Task: estimate the PBEsol result for a single Co adatom on a (1×1) Co monolayer on Cu(111) (remark: the added element's arrangement is assumed).
Answer: adatom–Co bond length (shortest) at the most stable site 2.20 angstrom, adatom height at the lowest-energy site, relative to the outermost atom of the clean surface 1.52 angstrom, Bader charge at the lowest-energy site 0.08 e, magnitude of the adatom's Hirshfeld magnetic moment (spin only) at the lowest-energy site 2.12 Bohr magnetons and E(hcp) − E(fcc) -0.073 eV

Task: estimate the scalar-relativistic Hartree-Fock result for an isolated neutral Cr–Au atom pair (lowest electronic state found, relative to the separate atoms) (remark: not checked against measurements).
Answer: interatomic potential at 0.3 Å 10480.7 eV, interatomic potential at 0.35 Å 6978.7 eV, interatomic potential at 0.4 Å 4748.1 eV, interatomic potential at 0.45 Å 3334.5 eV, interatomic potential at 0.5 Å 2410.8 eV and interatomic potential at 0.6 Å 1326.2 eV

Task: estimate the PBEsol result for a (100) superlattice of rutile TiO2 and GeO2 (2 and 2 cation planes in turn, stress-free, space group Pmn21, the ideal rutile cell's axes) (remark: not checked against measurements).
Answer: cell length a 4.521 angstrom, b lattice parameter 4.515 angstrom, unit-cell edge length c 2.906 angstrom and formula-unit volume 29.66 Å³

Q: What does r²SCAN+rVV10 on rescaled rev-vdW-DF2 geometries give for O diffusion toward the bulk at the Si-terminated TaSi₂(101̄2) surface (1.0 O atoms/nm², from its most stable site up to 2.15 Å deep to that 2.15 to 4.3 Å deep) (remark: not checked against measurements)?
A: The overall ΔE‡ (no ZPE correction) is 0.80 eV.

Task: estimate the HSE06 at r²SCAN's lattice result for a defect pair of a S atom occupying a C lattice site and an O atom occupying a C lattice site (S_C–O_C) in 4H-SiC (4H polytype, charge +2, C1 symmetry).
Answer: ⟨d(O–Si)⟩ over 2 Si neighbors of the defect O 1.758 angstrom

Q: What does LAK on r²SCAN geometries give for an O atom (bonded to 1 In, 1 Ga and 1 Zn; 3.10 Å from the defect) at an O vacancy (charge 0; the missing O was bonded to 2 In and 2 Ga; nearest metals Ga at 1.7 Å, In at 1.8 Å, In at 2.4 Å, Ga at 2.5 Å and In at 3.3 Å) in amorphous InGaZnO4 of low density (5.53 g/cm³) (remark: such values missed their lab check; a learned potential made the glass)?
A: The ¹⁷O quadrupole coupling C_Q (eQV_zz/h) is -4.63 MHz.

Task: estimate the r²SCAN+rVV10 on rescaled rev-vdW-DF2 geometries result for Cl in place of one Ti atom 2.2 Å below the Ti(0001) surface (Cl relaxes off the site) (remark: the same calculation in rev-vdW-DF2 missed its lab check on pure metals; magnetic, but relaxed without spin; a whole plane shifted sideways, so it may depend on the slab's size; metastable, as a structure with a displaced host atom lies lower; reference state: a whole plane shifted sideways, so it may depend on the slab's size).
Answer: segregation energy E_seg with respect to the same type of site at a depth of 4.5 Å (negative if this site is favoured) -0.33 eV

Task: estimate the r²SCAN with spin–orbit coupling result for Hf₅Sn₄ [P6₃/mcm] (r2SCAN structure).
Answer: vF (Fermi-surface average) 4.12 ×10⁵ m/s

Task: estimate the HSE06 result for polar o-HfO₂ (Pca21) with 12.5% Al on the cation sublattice in adjacent-site clusters and 3.12% compensating vacancies on the O sublattice (stress-free, Hf28Al4O62 cell) (remark: not checked against measurements).
Answer: a-axis lattice parameter 5.251 angstrom, unit-cell parameter b 4.987 angstrom and cell parameter c 5.043 angstrom

Task: estimate the PBEsol result for C [Fd3̄m] (under a constant hydrostatic pressure of 4 GPa, in tension along [100], other stresses relaxed, stress and strain counted from the hydrostatic state).
Answer: Cauchy stress at 1% tensile strain 10.5 GPa, Cauchy stress at 2.5% tensile strain 25.9 GPa, Cauchy stress at 5% tensile strain 50.8 GPa, Cauchy stress at 7.5% tensile strain 74.4 GPa, Cauchy stress at 10% tensile strain 96.6 GPa and Cauchy stress at 12.5% tensile strain 117.3 GPa

Q: What does ωB97M-V/SMD//B3LYP-D4 give for the aqueous cleavage of the Ge-F bond of [GeF4-F]⁻ by acid hydrolysis with H3O⁺ (3 further explicit waters, etchant at 1 mol/L, associative path) (remark: this method missed its lab check; the change with temperature is unreliable)?
A: The Gibbs free energy barrier at 80 °C (largest rise from the reactants or any preceding minimum) is 68.5 kJ/mol, the log10 of the Eyring rate constant per bond (s⁻¹) at 80 °C and 1 M etchant is 2.7, the Gibbs free energy barrier at 160 °C (largest rise from the reactants or any preceding minimum) is 84.8 kJ/mol and the log10 of the Eyring rate constant per bond (s⁻¹) at 160 °C and 1 M etchant is 2.7.

Q: What does HSE06-D3(BJ)//r²SCAN+rVV10 give for the reaction Hf(CH3)* + 3 F* → Hf vacancy + HfF3(CH3)(g) at a top Hf atom (originally bonded to 6 F) on non-crystalline HfOF₂ (1.39 nm² cell) (remark: not checked against measurements; one site of one small amorphous model)?
A: The E_des(etch product) is 2.44 eV.